Calculated properties

When the (001) surface of Sr3SeTe2 (Immm) (13.8 Å film) is calculated with HSEsol, the ionization energy is 4.79 eV. We ran DFT (PBEsol) on a (010) slab of La2C2O (C2/c) (8.6 Å film) and found that its surface energy per unit area is 0.82 J/m^2. We ran DFT (PBEsol) on a (10-10) slab of Ti6In2O (P-3m1) (20.3 Å film) and found that its vacuum work function is 4.19 eV. When a (110) slab of MgPtPdGe (F-43m) (6.6 Å film) is calculated with PET-OMAD-S (machine-learned potential), the surface energy per unit area is 0.81 J/m^2. We ran r2SCAN meta-GGA on La2RhSn4 (Amm2) and found that its DOS near EF (about ±0.2 eV) is 0.502 states/eV per atom, its GH is 33.92 GPa, its Young's modulus (Voigt–Reuss–Hill average) is 87.10 GPa, its ν (Hill average) is 0.284, its polycrystalline P-wave velocity is 3.871 km s⁻¹ and its polycrystalline shear wave velocity is 2.127 km s⁻¹. We ran r²SCAN+D3(BJ) on Mg2Pt3Al (Cmmm) and found that its DOS near EF (about ±0.4 eV) is 0.224 states/eV per atom. We ran r2SCAN meta-GGA on Cr substituting for Pt in L10 CoPt (P4/mmm) (25% Cr) and found that its DOS near EF (about ±0.4 eV) is 0.780 states/eV per atom, its DOS spin polarization near EF is -6.29 %, its total spin moment per cell is 12.63 Bohr magnetons and its largest on-site spin moment is 3.285 Bohr magnetons. We ran rMS-RPBEl on the (110) surface of Ta2Mo (I4/mmm) (4.5 Å film) (remark: doubtful) and found that its DOS near EF (about ±0.2 eV) is 1.214 states/eV per atom. When the Se(Hg)^0 defect in Cd2Hg2SeTe3 (Amm2) (32-atom cell, from the pure elements) is calculated with MACE-MPA-0 (machine-learned potential), the defect formation energy is 1.30 eV. We ran DFT (PBEsol) on a (11-20) slab of Co2AgCu (R-3m) (6.5 Å film) and found that its surface energy per unit area is 1.67 J/m^2. We ran DFT (PBEsol) on the Se(Si)^0 defect in a sheet of SiSbSe3 (30-atom cell) (remark: doubtful) and found that its conduction band minimum below the vacuum level is 4.43 eV. We ran HSE06 hybrid DFT on the (110) surface of Ta5Mo (P4/mmm) (6.9 Å film) and found that its calculated electronic band gap is 0.00 eV.